Simulation summary

TlPb2AcBr8 (#10) was studied in r²SCAN+rVV10, where its formation energy relative to the convex hull equals 107 meV per atom, its cohesive energy per atom equals 3.41 eV per atom, its crystallographic density Dx equals 5.37 g cm⁻³ and its formation energy per atom including spin-orbit coupling equals -1.328 eV per atom.
Ti4Ta2Nb2Mo (#2) was studied in r²SCAN, where its absolute value of the nuclear quadrupole coupling constant of niobium equals 23.5 MHz, its highest Nb NQR frequency equals 3.89 MHz, its electric field gradient (EFG) Vzz at molybdenum nuclei equals -4.89 ×10²¹ V/m², its Mo quadrupolar asymmetry parameter ηQ equals 0.75, its absolute value of the nuclear quadrupole coupling constant of molybdenum equals 2.60 MHz and its highest Mo NQR frequency equals 0.718 MHz.
SrCaCu2H6 (C2/c) was studied in r²SCAN, where its effective mass mn* for electrons 3° away from the c axis equals 0.22 mₑ, its conduction-band effective mass along b equals 0.48 mₑ and its effective electron mass at 3° to the a* axis equals 0.85 mₑ.
Within r²SCAN, Sc3Co6P5 (#59) is found to have a volume of 12.8 Å³ per atom.
TlAg2RuCl8 (P2/m) was studied in r²SCAN+rVV10 shifted to the HSE06 gap, where its calculated absorption onset energy minus bandgap equals 0.71 eV, its threshold energy for direct absorption of 10 per micrometer equals 2.20 eV, its direct absorption coefficient at 589 nm equals 4.7 per μm and its ideal solar conversion efficiency of a 0.5 micron thick PV cell without phonon-assisted absorption equals 19.3 %.
Within r²SCAN, Zr5Zn2 (C2/c) is found to have a density of states at the Fermi energy of 0.66 per eV per atom.
Within r²SCAN, MnRu5 (P-62m) is found to have a stiffness coefficient c11 of 515 GPa, a stiffness coefficient c12 of 179 GPa, a stiffness coefficient c13 of 137 GPa, a stiffness coefficient c33 of 524 GPa and a stiffness coefficient c44 of 149 GPa.
Within r²SCAN+rVV10, In2PaI4Cl2 (#12) is found to have an E_form of -1.15 eV per atom.